Computed values

1. InGaZnO₄, O PKA, layered, Ga/Zn-ordered structure, axes b < a < c, bonded to 2 Ga and 2 Zn, 182-atom cell at 0 K, kicked about 3° off [010], 33° from pointing at a bonded neighbour, on a line that passes 0.2 Å from the O atom 3.3 Å ahead, one trajectory after a recoil of 17.2 eV: r2SCAN molecular dynamics (remark: may be off, as a trajectory didn't conserve energy well) closest In-In approach in the cell 3.14 Å, closest In-O approach in the cell 1.99 Å, closest In-Zn approach in the cell 3.03 Å, closest O-O approach in the cell 1.33 Å, closest O-Zn approach in the cell 1.39 Å, closest Zn-Zn approach in the cell 2.51 Å